DFT results

formula, symmetry, system, functional, remark, result
monoclinic HgGeZn2Te4, C2/m, -, LDA, doubtful: it includes the strain energy of another functional's geometry, formation energy from the elements -0.12 eV atom⁻¹
trigonal MgZn5S4Se2, P3m1, at 2 GPa, evGW0@PBEsol, -, calculated minimum vertical band gap 3.000 eV
rhombohedral BaNiF6, R-3m, +4.5% biaxial strain in the (0001) plane, PBEsol, doubtful, electron band mass 2.22 m₀
orthorhombic AuS2TaO7, Cmcm, -, HSE06+D3(BJ), -, strong optical absorption onset E_onset at 10 μm⁻¹ 4.738 eV; reflectivity at 589 nm 11.50 %; refractive index at 589 nm 2.026; extinction coefficient κ (λ = 589 nm) 0.000; refractive index at 193 nm 2.624; extinction coefficient κ (λ = 193 nm) 0.914
tetragonal ordered Sc0.5In0.25Al0.25N, P4mm, -, HSE06, -, calculated band gap E_g 1.29 eV
foordite (Nb2SnO6), -, -, MACE-MPA-0 (machine-learned potential), -, formation energy from the elements -2.47 eV atom⁻¹
tetragonal CoCu5Ni2, I4/mmm, -, LDA (VWN), -, density of states within about 0.2 eV of the Fermi energy 1.107 states/eV per atom; spin polarization near E_F -50.65 %; largest local magnetic moment (spin contribution) 1.355 μ_B
monoclinic ordered RuGe0.5Si0.5, P21, +2.4% biaxial strain in the (010) plane, PET-OMAD-S+D3(BJ) (machine-learned potential), -, V/N 13.4 A^3/atom
tetragonal MnRu4Pb3, I4/mmm, -0.8% biaxial strain in the (001) plane, r²SCAN, -, V/N 16.8 A^3/atom
tetragonal TiSiC2, P-4m2, -, HSE06, -, calculated band gap E_g 1.64 eV
tetragonal ordered Zr0.5Ti0.5PtPd2, P4/mmm, -, SevenNet-0 (machine-learned potential), -, B_0 193 GPa
triclinic ordered In0.5Ga0.5Te0.5S2.5, P1, -, PBEsol, -, length of lattice vector a 6.430 Å; lattice constant b 6.579 Å; unit cell dimension c 6.697 Å; ρ 3.748 g/cm3; mean nearest-neighbour distance 2.309 Å